Task: estimate the r2SCAN result for trigonal LaSrNaH₆ (space group P3).
Answer: theoretical band gap Eg 3.47 eV

Task: estimate the HSE06 result for monoclinic Ho₂PmK₃Se₆ (space group C2/m) (remark: 4f levels left out).
Answer: theoretical band gap Eg 2.69 eV

Q: What does HSE06 give for monoclinic C₁₀H₁₄F₃NO₃S (space group P2₁)?
A: The theoretical band gap Eg is 4.04 eV.

Q: What does HSE06 give for orthorhombic BeRaH₄ (space group Ama2)?
A: The theoretical band gap Eg is 4.73 eV.

Task: estimate the HSE06 result for rhombohedral K₅H₄Cl (space group R-3m).
Answer: theoretical band gap Eg 4.68 eV

Task: estimate the HSE06 result for tetragonal ScPdTeO₆ (space group P4₂nm).
Answer: theoretical band gap Eg 0.52 eV

Q: What does r2SCAN give for Zr3Ti3N (space group Fd-3m)?
A: The theoretical band gap Eg is 0.00 eV.

Q: What does r²SCAN+rVV10 give for monoclinic Bi₂Te₃ (space group C2/m)?
A: The theoretical band gap Eg is 0.71 eV.
When Bi2Te3 (trigonal, R-3m) is measured, the band gap is 0.13 eV.

Q: What does HSE06 give for MgHgS2 (space group Cm)?
A: The theoretical band gap Eg is 2.04 eV.

Task: estimate the HSE06 result for BaPd2O4 (space group I41/a).
Answer: theoretical band gap Eg 0.51 eV

Task: estimate the HSE06 result for monoclinic TbPr₂Cs₃Te₆ (space group C2/m) (remark: 4f levels left out).
Answer: theoretical band gap Eg 1.89 eV

Task: estimate the r2SCAN result for orthorhombic SnIn₂Rh₃Y₃ (space group Amm2).
Answer: theoretical band gap Eg 0.00 eV